DFT results

DFT (r2SCAN) gives Zr6Sn2P (zirconium tin phosphide) in P-62m a shortest Zr–P bond length of 2.66 Å and a shortest Zr–Sn bond length of 2.95 Å.

DFT (r2SCAN) predicts that CoZn13 in C2/m has a shortest Co–Zn bond length of 2.49 Å and a first-neighbor distance r(Zn–Zn) of 2.51 Å.

DFT (r2SCAN) predicts that BaB2C2 in I4/mcm has a shortest B–C bond length of 1.55 Å and a shortest Ba–C bond length of 3.05 Å.

DFT (r2SCAN) predicts that CuZnSe2 (copper zinc selenide) in Cm has a shortest Cu–Se bond length of 2.36 Å and a shortest Zn–Se bond length of 2.43 Å.

DFT (r2SCAN) gives YZrAs2 in P4/mmm a shortest Y–As bond length of 2.81 Å and a shortest Zr–As bond length of 2.81 Å.

DFT (r2SCAN) gives LiMgRhF6 (lithium magnesium rhodium fluoride) in P42nm a shortest Mg–F bond length of 1.98 Å, a shortest Rh–F bond length of 1.98 Å and a shortest Li–F bond length of 2.00 Å.

DFT (r2SCAN) predicts that Y2ZnIn intermetallic in P4/mmm has a shortest Y–Zn bond length of 3.09 Å and a shortest Y–In bond length of 3.25 Å.

DFT (r2SCAN) gives Sr2Au3Zn6 intermetallic in P-62m a first-neighbor distance r(Zn–Zn) of 2.52 Å, a shortest Au–Zn bond length of 2.63 Å and a shortest Sr–Au bond length of 3.23 Å.

DFT (r2SCAN) predicts that SrAgAl2Si (strontium silver aluminum silicide) in Imm2 has a shortest Al–Si bond length of 2.51 Å, a shortest Ag–Al bond length of 2.62 Å and a shortest Sr–Si bond length of 3.30 Å.

DFT (r2SCAN) gives Sr2C3 (strontium carbide) in Fdd2 a first-neighbor distance r(C–C) of 1.33 Å and a shortest Sr–C bond length of 2.69 Å.

r²SCAN+rVV10 gives CsHo2Ag3Te5 (cesium holmium silver telluride) in Cmcm a shortest Ag–Te bond length of 2.75 Å, a shortest Ho–Te bond length of 3.05 Å and a shortest Cs–Te bond length of 3.77 Å.

r²SCAN+rVV10 predicts that C16H15NO2 in P-1 has a shortest C–H bond length of 1.08 Å, a shortest C–O bond length of 1.21 Å, a first-neighbor distance r(C–C) of 1.34 Å and a shortest C–N bond length of 1.40 Å.

r²SCAN+rVV10 predicts that InBr2F in Immm has a shortest In–F bond length of 2.10 Å and a shortest In–Br bond length of 2.66 Å.

DFT (r2SCAN) predicts that Sc2Co5GaSi2 (scandium cobalt gallium silicide) in P4/mbm has a shortest Co–Si bond length of 2.23 Å, a shortest Co–Ga bond length of 2.55 Å and a shortest Sc–Si bond length of 2.62 Å.

DFT (r2SCAN) gives BaAgRu2O8 in C2/m a shortest Ru–O bond length of 1.74 Å, a shortest Ag–O bond length of 2.20 Å and a shortest Ba–O bond length of 2.70 Å.

r²SCAN+U predicts that MnIn2F4 (manganese indium fluoride) in I4/mmm has a shortest Mn–F bond length of 2.11 Å and a shortest In–F bond length of 2.60 Å.

DFT (r2SCAN) predicts that CsTaCl2F4 in P42/mcm has a shortest Ta–F bond length of 1.90 Å, a shortest Ta–Cl bond length of 2.37 Å and a shortest Cs–F bond length of 3.24 Å.

DFT (r2SCAN) predicts that Cs2Cd3ScF12 (cesium cadmium scandium fluoride) in R-3m has a shortest Sc–F bond length of 2.01 Å, a shortest Cd–F bond length of 2.15 Å and a shortest Cs–F bond length of 3.23 Å.

r²SCAN+U gives CsCrPuO6 (cesium chromium plutonium oxide) in Imma a shortest Cr–O bond length of 1.79 Å, a shortest Pu–O bond length of 1.95 Å and a shortest Cs–O bond length of 3.15 Å.

DFT (r2SCAN) predicts that LaRh5Ge2 (lanthanum rhodium germanide) in Immm has a shortest Rh–Ge bond length of 2.37 Å and a shortest La–Rh bond length of 3.21 Å.

r²SCAN+rVV10 predicts that Na2HgOCl2 in Cmcm has a shortest Hg–O bond length of 2.01 Å, a shortest Na–O bond length of 2.28 Å and a shortest Na–Cl bond length of 2.66 Å.

r²SCAN+rVV10 predicts that C32H36FeN4 in P-1 has a shortest H–C bond length of 1.08 Å, a first-neighbor distance r(C–C) of 1.37 Å, a shortest N–C bond length of 1.37 Å and a shortest N–Fe bond length of 1.92 Å.

r²SCAN+rVV10 predicts that C8H3F2NO in P212121 has a shortest C–H bond length of 1.08 Å, a shortest C–N bond length of 1.16 Å, a shortest C–O bond length of 1.22 Å, a shortest C–F bond length of 1.33 Å and a first-neighbor distance r(C–C) of 1.38 Å.

r²SCAN+rVV10 gives LaZnAsSe in R-3m a shortest Zn–As bond length of 2.56 Å and a shortest La–Se bond length of 2.86 Å.